DFT results

r2SCAN meta-GGA run on zincblende TlP finished: net magnetic moment μ = 0.00 μB per atom
r2SCAN meta-GGA run on Fe3Ir4Al (space group P4/mmm) finished: net magnetic moment μ = 0.61 μB per atom
r2SCAN meta-GGA run on Ni2In3Sn (space group Fmm2) finished: net magnetic moment μ = 0.00 μB per atom
DFT (PBE) run on NaFeS2 (space group I-42d) finished: net magnetic moment μ = 0.00 μB per atom